## RbCdInI5Br (P1, #1)
LAK results
remark: doubtful: it includes the strain energy of another functional's geometry
energy of mixing ΔE_mix (reference states: RbCdInBr6 and RbCdInI6, both in space group P312): -2.397 meV atom⁻¹